| Crystal | System | Functional | Remark | Result |
|---|---|---|---|---|
| (101) facet of SiO2 in the α-cristobalite phase capped with 4.9 F per nm² | Sn atom (bonded to 4 N) of intact adsorbed Sn(NMe2)4, surface coverage 0.61 nm⁻² | r²SCAN ΔSCF on r²SCAN+rVV10 geometries | its lab check passed, but had no case like this; its calibration, in a metal, may not carry over | BE(Sn 3d5/2) relative to E_vac of the surface prior to adsorption (single-line experimental calibration) 492.69 eV |
| β-Si3N4(0001) surface with 6.0 NH2 and 6.0 NH groups per nm² | Sn atom (in a molecule with no bond to the surface; bonded to 4 N) of intact adsorbed Sn(NMe2)4, surface coverage 0.67 nm⁻² | r²SCAN ΔSCF on r²SCAN+rVV10 geometries | its lab check passed, but had no case like this; its calibration, in a metal, may not carry over | BE(Sn 3d5/2) relative to E_vac of the surface prior to adsorption (single-line experimental calibration) 491.09 eV |
| hydroxylated monoclinic HfO2 (-111) facet with 2.3 terminal OH and 2.3 μ-OH groups per nm² | Sn atom (in C6H18N3Sn; bonded to 3 N, and to 2 O of the surface) of the adsorbed product of the step O-H* + Sn(NMe2)4 → O-Sn(NMe2)3* + HNMe2, surface coverage 0.76 nm⁻² | HSE06 ΔSCF on r²SCAN+rVV10 geometries | its lab check passed, but had no case like this; its calibration, in a metal, may not carry over; the product may have lower forms | BE(Sn 3d5/2) relative to E_vac of the surface prior to adsorption (single-line experimental calibration) 491.50 eV |
| Ge(100)-2×1 surface saturated with H–Ge–Ge–OH dimers, all oriented the same way within a row | Sn atom (in C6H18N3Sn; bonded to 3 N, and to O of the surface) of the adsorbed product of the step O-H* + Sn(NMe2)4 → O-Sn(NMe2)3* + HNMe2, surface coverage 0.78 nm⁻² | PBEsol ΔSCF on r²SCAN+rVV10 geometries | its lab check passed, but had no case like this; its calibration, in a metal, may not carry over; the product may have lower forms; less sure, as electrons probably drifted into a level that the hole pulls down | BE(Sn 3d5/2) relative to E_vac of the surface prior to adsorption (single-line experimental calibration) 490.99 eV |
| bare TiN(100) | Sn atom (bonded to 4 N) of intact adsorbed Sn(NMe2)4, coverage 0.86 per nm² | RPBE ΔSCF on r²SCAN+rVV10 geometries | its lab check passed, but had no case like this; its calibration, in a metal, may not carry over; at best metastable, as a reacted form is lower | BE(Sn 3d5/2) relative to the Fermi edge with single-line experimental calibration 486.75 eV |